Calculated properties

formula	symmetry	method	binding energy of the lowest singlet exciton by the Bethe-Salpeter equation [eV]	height of the first bright exciton above the lowest singlet [meV]	separation of the lowest singlet from the first that isn't dark [meV]	total oscillator strength of the first bright exciton [per nm³]	best-polarised oscillator strength of the first bright exciton [per nm³]	height of the lowest singlet exciton above the lowest triplet [meV]
cesium iron aluminum hydride CsFeAlH6	P312, no. 149	the Bethe-Salpeter equation (on r2SCAN's bands)	1.060	673	0.000	0.43	0.6	334.9